{"compound": "MgCN2", "space_group": "P63/mmc", "system": "+2.25% shear strain between [1-100] and [11-20]", "method": "PET-MAD-S 1.6 (machine-learned potential)", "strain energy [meV atom⁻¹]": 0.899, "τ_shear [GPa]": 1.194}
{"compound": "W₃SiGe₅", "space_group": "C2", "method": "DFT-r2SCAN", "length of lattice vector a [Å]": 4.766, "length of lattice vector b [Å]": 8.271, "cell parameter along the c axis [Å]": 6.745, "volumetric mass density [g/cm³]": 11.78, "mean nearest-neighbor separation [Å]": 2.614, "lattice parameter β (conventional cell) [deg]": 90.25}